First-principles data

Task: estimate the LDA result for MgZn4O5 [I-4m2] (-0.75% uniaxial strain along [001]).
Answer: calculated bandgap 1.1 eV
Measurements on Zn0.8Mg0.2O (alloy, wurtzite, P63mc) find an optical gap of 3.75 eV (film, 300 K, nominal composition, Mg fraction 0.1725 by EDX, Tauc plot of absorption).

Task: estimate the HSE03 result for a sheet of WSSe.
Answer: calculated bandgap 0.0 eV

Task: estimate the PBE result for YAlO$_3$ [R$\bar{3}$c, no. 167] (+2% biaxial strain in the (0001) plane).
Answer: calculated bandgap 4.7 eV

Task: estimate the PBEsol result for SrO$_2$ [I4/mmm, no. 139].
Answer: calculated bandgap 2.8 eV

Q: What does PBEsol+D3(BJ) give for 15R-ZnS [R3m]?
A: The calculated bandgap is 1.9 eV.
As measured, ZnS (β (cubic)) has a band gap of 3.6 eV (direct).

Q: What does HSE06@PBE give for RbKGeF$_6$ [P3m1, no. 156]?
A: The calculated bandgap is 8.1 eV.

Task: estimate the PW91 result for a 2D form of GeBi$_2$Te$_4$ (+2% uniaxial strain along a shortest lattice vector, other dimensions held).
Answer: calculated bandgap 0.9 eV

Task: estimate the LDA result for InSc2AlN4 [P-4m2] (-0.75% biaxial strain in the (001) plane).
Answer: calculated bandgap 1.9 eV

Q: What does PBE0@PBE give for Sn2SSe [Pmn21] (at 1.5 GPa)?
A: The calculated bandgap is 1.6 eV.

Task: estimate the WC result for delafossite AuAlO$_2$ [R$\bar{3}$m, no. 166].
Answer: calculated bandgap 0.0 eV

Q: What does HSE06 give for a 2D form of WMoSe$_3$Te?
A: The calculated bandgap is 1.8 eV.

Q: What does HSE06 give for Zr$_3$Si$_3$N$_8$ [Pm, no. 6]?
A: The calculated bandgap is 3.0 eV.